| Formula | System | Functional | Remark | f$_{res}$,min from the phonon scattering phase shifts, sharp or broad resonance [THz] |
|---|---|---|---|---|
| ZnO | Al in an interstitial position, charge +3 | r2SCAN + T-matrix | not checked against measurements; the defect's scattering is probably a little low; a charged defect's resonance can depend on the cell's size; rough, as an atom is too loosely held to be harmonic; its structure depends on the supercell's size | 1.4 |